Computed values

Q: What does r2SCAN give for YScB4 in P6/mmm?
A: The ρλ figure of merit for c-axis transport is 13.47 10⁻¹⁶ Ω m².

Task: estimate the PET-MAD-S 1.6 (machine-learned potential) result for NaCaAt3 in P6_3/mmc.
Answer: enthalpy of formation -1.43 eV per atom

Task: estimate the r2SCAN result for Ga2B2N3Sb in R3m (remark: without LO-TO splitting).
Answer: ω_max(Γ) 1088 1/cm

Q: What does PBEsol give for NaLiPd3O4 in Imm2 (remark: doubtful: the cell and its end members may not have kept one structure)?
A: The Na2Pd3O4–Li2Pd3O4 mixing energy (Immm endmembers as reference) is 7.666 meV/atom.

Task: estimate the PET-OMAD-S+D3(BJ) (machine-learned potential) result for Hf2SnS2Se4 in P3m1.
Answer: bulk modulus B_0 43 GPa

Task: estimate the DD-r2SCANH result for SnH3Cl in Cmc2_1 (at 4 GPa).
Answer: calculated band gap 6.67 eV

Q: What does GAM give for rutile RuO2?
A: The average DOS within approximately ±0.2 eV of the Fermi level is 0.641 states/eV per atom.

Q: What does SevenNet-l3i5 (machine-learned potential) give for Ti4InN2S in P-6m2?
A: The enthalpy of formation is -1.39 eV per atom.

Q: What does Stillinger-Weber (force field) give for CdHgZnTe3 in Pmm2?
A: The bulk modulus B_0 is 46 GPa.

Q: What does r2SCAN give for K2AcLaO4 in P2/m?
A: The mass density is 5.446 g/cc, the mean nearest-neighbour (NN) spacing is 2.584 Å, the length of lattice vector a is 6.560 Å, the b-axis lattice constant is 3.785 Å, the lattice parameter c is 6.614 Å and the lattice parameter β (conventional cell) is 109.3 deg.

Task: estimate the MS2 result for ordered Na0.5K0.5Se0.5S0.5 in P3m1.
Answer: mean atomic volume 28.7 A^3/atom

Q: What does r2SCAN give for CdIn2HfO6 in R3 (on the lattice of CdIn2GeO6)?
A: The lowest optical-branch frequency at the BZ center (negative for an imaginary mode) is 116.4 1/cm, the mean high-frequency relative permittivity is 4.261, the isotropically averaged refractive index n(λ → ∞) is 2.064 and the birefringence n_∥ − n_⊥ relative to the optic axis is -0.070.

Task: estimate the HSE06 result for V4MoC4 in I4/m.
Answer: average DOS within approximately ±0.2 eV of the Fermi level 0.348 states/eV per atom

Task: estimate the PBEsol+D3(BJ) result for CaAg2S2 in P-3m1.
Answer: directionally averaged hole effective mass (harmonic mean) 0.383 m₀

Task: estimate the SevenNet-0 (machine-learned potential) result for YCu4Zn2 in I4/mmm.
Answer: lowest optical-branch frequency at the BZ center (negative for an imaginary mode) 88.10 1/cm

Task: estimate the r2SCAN result for ordered In0.5Ga0.5B2N3 in Cm (remark: doubtful).
Answer: mean high-frequency relative permittivity 5.272 and isotropically averaged refractive index n(λ → ∞) 2.296

Q: What does GW (G0W0@HSE06) give for LiZrRhSn in F-43m (-0.75% biaxial strain in the (001) plane)?
A: The calculated band gap is 1.78 eV.

Task: estimate the PBEsol result for TaRuIrAl in Pmmm.
Answer: mean atomic volume 14.6 A^3/atom

Q: What does EAM (force field) give for L12-ordered Au3Cu (+2% biaxial strain in the (110) plane)?
A: The strain energy is 7.155 meV/atom and the average in-plane normal stress (+ tensile, − compressive) is 3.596 GPa.

Task: estimate the PBEsol result for SrAgNiZn in R3m (remark: without LO-TO splitting).
Answer: ω_max(Γ) 222 1/cm

Q: What does PBEsol give for BaLuPd2P2 in P-3m1 (on the lattice of BaLaPd2P2)?
A: The bulk resistivity at room temperature is 24.8 μΩ·cm.

Q: What does r2SCAN+D3(BJ) give for Ca2In2S5 in P-3m1 (-1.6% biaxial strain in the (0001) plane)?
A: The mean atomic volume is 24.4 A^3/atom.

Task: estimate the LAK result for HfPdAgSi2 in I-4m2.
Answer: calculated band gap 0.00 eV

Q: What does LDA give for InBiTe2 in R3m?
A: The mean atomic volume is 32.0 A^3/atom.

Q: What does r2SCAN give for Ti3Ru2Cu in P4/mmm?
A: The average DOS within approximately ±0.2 eV of the Fermi level is 0.680 states/eV per atom, the ħω_p (directional average) is 3.881 eV, the intraband plasma frequency ω_p (E ∥ ab) is 4.119 eV, the c-axis Drude plasma frequency is 3.352 eV, the product of resistivity and electron mean free path, averaged over directions is 12.49 10⁻¹⁶ Ω m² and the basal-plane ρλ is 11.09 10⁻¹⁶ Ω m².

Task: estimate the r2SCAN result for Cd4Zn3S6Se in R3m (remark: without LO-TO splitting).
Answer: ω_max(Γ) 334 1/cm

Task: estimate the r2SCAN result for In4AlBi2Sb3 in P1.
Answer: mean atomic volume 35.2 A^3/atom

Task: estimate the LAK result for Ti2NbRhAl4 in Pmmm (remark: doubtful: it includes the strain energy of another functional's geometry).
Answer: enthalpy of formation -0.56 eV per atom

Task: estimate the HSE06 result for K2CuF2Br2 in C2/m.
Answer: magnetic moment per atom 0.14 μ_B/atom

Task: estimate the HSE06 result for VRhZn in P4/nmm.
Answer: mean atomic volume 13.5 A^3/atom

Q: What does PBEsol give for InCuHgSiS4 in I-4 (on the lattice of AgCuHgSiS4)?
A: The lowest optical-branch frequency at the BZ center (negative for an imaginary mode) is -54.97 1/cm.

Q: What does HSE06 give for Sn2C3Si3 in Cmm2 (remark: without LO-TO splitting)?
A: The ω_max(Γ) is 1208 1/cm.